Calculated properties

Task: estimate the scalar-relativistic CCSD(T) result for a free pair of neutral lithium and thallium atoms (lowest-energy electronic solution found, vs. two non-interacting atoms) (remark: not checked against measurements).
Answer: pair interaction energy at an interatomic distance of 0.3 Å 1610.2 eV, pair interaction energy at an interatomic distance of 0.35 Å 1108.7 eV, pair interaction energy at an interatomic distance of 0.4 Å 782.6 eV, pair interaction energy at an interatomic distance of 0.45 Å 566.0 eV, pair interaction energy at an interatomic distance of 0.5 Å 419.3 eV and pair interaction energy at an interatomic distance of 0.6 Å 245.4 eV

Task: estimate the scalar-relativistic ωB97M-V result for a free pair of neutral indium and rhenium atoms (lowest-energy electronic solution found, vs. two non-interacting atoms) (remark: not checked against measurements).
Answer: pair interaction energy at an interatomic distance of 0.4 Å 8130.2 eV, pair interaction energy at an interatomic distance of 0.45 Å 5616.5 eV, pair interaction energy at an interatomic distance of 0.5 Å 3997.4 eV, pair interaction energy at an interatomic distance of 0.6 Å 2179.8 eV, pair interaction energy at an interatomic distance of 0.7 Å 1249.4 eV and pair interaction energy at an interatomic distance of 0.8 Å 732.8 eV

Task: estimate the scalar-relativistic r2SCAN result for a free pair of neutral sulfur and bismuth atoms (lowest-energy electronic solution found, vs. two non-interacting atoms) (remark: not checked against measurements).
Answer: pair interaction energy at an interatomic distance of 0.7 Å 662.1 eV, pair interaction energy at an interatomic distance of 0.8 Å 404.4 eV and pair interaction energy at an interatomic distance of 0.9 Å 254.3 eV

Q: What does scalar-relativistic Hartree-Fock give for a free pair of neutral chlorine and cobalt atoms (lowest-energy electronic solution found, vs. two non-interacting atoms) (remark: not checked against measurements)?
A: The pair interaction energy at an interatomic distance of 0.2 Å is 8750.3 eV, the pair interaction energy at an interatomic distance of 0.25 Å is 5474.2 eV, the pair interaction energy at an interatomic distance of 0.3 Å is 3577.4 eV, the pair interaction energy at an interatomic distance of 0.35 Å is 2407.4 eV, the pair interaction energy at an interatomic distance of 0.4 Å is 1666.9 eV and the pair interaction energy at an interatomic distance of 0.45 Å is 1195.1 eV.

Q: What does scalar-relativistic Hartree-Fock give for an isolated pair of neutral H and Ba atoms (lowest electronic state found, relative to the separate atoms) (remark: not checked against measurements)?
A: The pair interaction energy at an interatomic distance of 1.2 Å is 7.535 eV, the pair interaction energy at an interatomic distance of 1.3 Å is 4.896 eV, the pair interaction energy at an interatomic distance of 1.4 Å is 2.999 eV, the pair interaction energy at an interatomic distance of 1.5 Å is 1.604 eV, the pair interaction energy at an interatomic distance of 1.6 Å is 0.570 eV and the pair interaction energy at an interatomic distance of 1.8 Å is -0.755 eV.

Task: estimate the scalar-relativistic MP2 result for an isolated pair of neutral Kr and Ru atoms (lowest electronic state found, relative to the separate atoms) (remark: not checked against measurements).
Answer: pair interaction energy at an interatomic distance of 0.45 Å 3300.3 eV, pair interaction energy at an interatomic distance of 0.5 Å 2349.2 eV, pair interaction energy at an interatomic distance of 0.6 Å 1284.6 eV, pair interaction energy at an interatomic distance of 0.7 Å 765.8 eV, pair interaction energy at an interatomic distance of 0.8 Å 477.0 eV and pair interaction energy at an interatomic distance of 0.9 Å 300.2 eV

Q: What does scalar-relativistic r2SCAN give for a free pair of neutral chromium and tungsten atoms (lowest-energy electronic solution found, vs. two non-interacting atoms) (remark: not checked against measurements)?
A: The pair interaction energy at an interatomic distance of 0.3 Å is 9827.4 eV, the pair interaction energy at an interatomic distance of 0.35 Å is 6540.7 eV, the pair interaction energy at an interatomic distance of 0.4 Å is 4442.6 eV, the pair interaction energy at an interatomic distance of 0.45 Å is 3090.5 eV, the pair interaction energy at an interatomic distance of 0.5 Å is 2208.5 eV and the pair interaction energy at an interatomic distance of 0.6 Å is 1194.6 eV.

Q: What does scalar-relativistic Hartree-Fock give for an isolated pair of neutral Al and Co atoms (lowest electronic state found, relative to the separate atoms) (remark: not checked against measurements)?
A: The pair interaction energy at an interatomic distance of 1.6 Å is 6.701 eV, the pair interaction energy at an interatomic distance of 1.8 Å is 3.592 eV and the pair interaction energy at an interatomic distance of 2 Å is 2.097 eV.

Task: estimate the scalar-relativistic r2SCAN result for an isolated pair of neutral Ga and Tc atoms (lowest electronic state found, relative to the separate atoms) (remark: not checked against measurements).
Answer: pair interaction energy at an interatomic distance of 0.7 Å 603.7 eV, pair interaction energy at an interatomic distance of 0.8 Å 358.7 eV and pair interaction energy at an interatomic distance of 0.9 Å 222.9 eV

Q: What does scalar-relativistic CCSD(T) give for an isolated pair of neutral Ne and Re atoms (lowest electronic state found, relative to the separate atoms) (remark: not checked against measurements; lacks spin-orbit coupling, which matters here)?
A: The pair interaction energy at an interatomic distance of 2.6 Å is 0.329 eV, the pair interaction energy at an interatomic distance of 2.8 Å is 0.180 eV, the pair interaction energy at an interatomic distance of 3 Å is 0.093 eV and the pair interaction energy at an interatomic distance of 3.25 Å is 0.035 eV.

Task: estimate the scalar-relativistic Hartree-Fock result for a free pair of neutral tantalum and osmium atoms (lowest-energy electronic solution found, vs. two non-interacting atoms) (remark: not checked against measurements).
Answer: pair interaction energy at an interatomic distance of 1 Å 272.6 eV

Q: What does scalar-relativistic CCSD(T) give for a free pair of neutral hydrogen and rubidium atoms (lowest-energy electronic solution found, vs. two non-interacting atoms) (remark: not checked against measurements)?
A: The pair interaction energy at an interatomic distance of 1.3 Å is 3.822 eV, the pair interaction energy at an interatomic distance of 1.4 Å is 2.333 eV, the pair interaction energy at an interatomic distance of 1.5 Å is 1.188 eV, the pair interaction energy at an interatomic distance of 1.6 Å is 0.310 eV, the pair interaction energy at an interatomic distance of 1.8 Å is -0.850 eV and the pair interaction energy at an interatomic distance of 2 Å is -1.459 eV.

Task: estimate the scalar-relativistic MP2 result for a free pair of neutral oxygen and platinum atoms (lowest-energy electronic solution found, vs. two non-interacting atoms) (remark: not checked against measurements).
Answer: pair interaction energy at an interatomic distance of 0.5 Å 938.0 eV, pair interaction energy at an interatomic distance of 0.6 Å 508.1 eV and pair interaction energy at an interatomic distance of 0.7 Å 280.5 eV

Task: estimate the scalar-relativistic MP2 result for a free pair of neutral magnesium and chromium atoms (lowest-energy electronic solution found, vs. two non-interacting atoms) (remark: not checked against measurements).
Answer: pair interaction energy at an interatomic distance of 0.15 Å 9996.5 eV, pair interaction energy at an interatomic distance of 0.2 Å 5700.5 eV, pair interaction energy at an interatomic distance of 0.25 Å 3588.6 eV, pair interaction energy at an interatomic distance of 0.3 Å 2443.0 eV, pair interaction energy at an interatomic distance of 0.35 Å 1684.7 eV and pair interaction energy at an interatomic distance of 0.4 Å 1167.4 eV

Q: What does scalar-relativistic r2SCAN give for a free pair of neutral scandium and cobalt atoms (lowest-energy electronic solution found, vs. two non-interacting atoms) (remark: not checked against measurements)?
A: The pair interaction energy at an interatomic distance of 0.5 Å is 1045.8 eV, the pair interaction energy at an interatomic distance of 0.6 Å is 534.9 eV and the pair interaction energy at an interatomic distance of 0.7 Å is 283.4 eV.

Q: What does scalar-relativistic ωB97M-V give for a free pair of neutral vanadium and thallium atoms (lowest-energy electronic solution found, vs. two non-interacting atoms) (remark: not checked against measurements; lacks spin-orbit coupling, which matters here)?
A: The pair interaction energy at an interatomic distance of 1.6 Å is 16.79 eV, the pair interaction energy at an interatomic distance of 1.8 Å is 7.246 eV, the pair interaction energy at an interatomic distance of 2 Å is 2.655 eV, the pair interaction energy at an interatomic distance of 2.2 Å is 0.564 eV and the pair interaction energy at an interatomic distance of 2.4 Å is -0.577 eV.